Computed values

trigonal LiGaS2 (space group P-3m1, #164), (10-10) slab, film thickness 12.2 Å by PBE+D3(BJ) (remark: doubtful: it includes the strain energy of another functional's geometry) => surface energy 0.81 J/m2
CdHgSeTe (space group P3m1), (11-20) surface, 9.1 Å film by LDA (remark: doubtful: it includes the strain energy of another functional's geometry) => surface energy 0.25 J/m2